crystal & symmetry & theory & result \\
\hline
tetragonal Ag4CaIn4 & I4/m, No. 87 & r²SCAN & formation energy from the elements -0.13 eV/atom \\
orthorhombic AgCaP & Pnma, No. 62 & r²SCAN & occupation n_4d per Ag atom 9.9; DOS-weighted average of E − E_VBM over occupied Ag 4d states -5.27 eV; occupation n_3p per P atom 4.7; DOS-weighted average of E − E_VBM over occupied P 3p states -2.91 eV \\
orthorhombic Au2Ge4Rh2Sr3 & Immm, No. 71 & r²SCAN & formation energy from the elements -0.79 eV/atom \\
MgAu8In2 & Immm & r²SCAN & dNN(Au–Au) 2.82 angstrom; nearest-neighbour Au–In distance 2.83 angstrom; nearest-neighbour Mg–Au distance 2.85 angstrom \\